{"compound": "Ca3Bi2Ge3O12", "space_group": "Ia-3d, no. 230", "method": "r2SCANh", "formation enthalpy [eV per atom]": -2.19}
{"compound": "rock-salt ZrC", "space_group": "Fm-3m", "system": "no spin", "method": "DFT-r2SCAN", "formation enthalpy [eV per atom]": -1.00, "experimental value": "ZrC (Fm-3m): formation enthalpy = -44.4 kcal/mol (298 K)"}
{"compound": "CaAl2Si2-type BaCd2As2", "space_group": "P-3m1", "method": "DFT-HSE06", "formation enthalpy [eV per atom]": -0.76}
{"compound": "Ba15MgO4F24(24-1) slab", "space_group": "Cm, no. 8", "method": "DFT-r2SCAN", "surface formation energy [J m⁻²]": 0.35}
{"compound": "CaCuIn2(130) slab", "space_group": "Cmcm, no. 63", "method": "DFT-r2SCAN", "work function Φ [eV]": 3.60}
{"compound": "Hg4SeS3", "space_group": "C2, no. 5", "method": "DFT-r2SCAN", "formation enthalpy [eV per atom]": -0.24}
{"compound": "HgZn3Te4", "space_group": "Pmn21, no. 31", "method": "r2SCAN+rVV10", "flatness of the equilibrium crystal shape": 1.034, "fraction of the Wulff shape covered by the predominant {hkl} family [%]": 20, "Wulff-averaged surface energy [J m⁻²]": 0.39, "formation energy of a 5-nanometer particle [eV per atom]": -0.337}
{"compound": "InOsO4", "space_group": "P21/c, no. 14", "method": "DFT-r2SCAN", "volume per atom [Å³/atom]": 11.8}
{"compound": "In3CrF6", "space_group": "Pmn21, no. 31", "method": "r2SCAN+U", "bulk modulus K [GPa]": 20}
{"compound": "Ba3V2O7(001) slab", "space_group": "I4/mmm, no. 139", "method": "DFT-r2SCAN", "surface formation energy [J m⁻²]": 0.37}
{"compound": "YPdCd2", "space_group": "Cmcm, no. 63", "method": "DFT-r2SCAN", "bulk modulus K [GPa]": 84}
{"compound": "NaTeF5(111) slab", "space_group": "Pnma, no. 62", "method": "r2SCAN+rVV10", "surface formation energy [J m⁻²]": 0.30}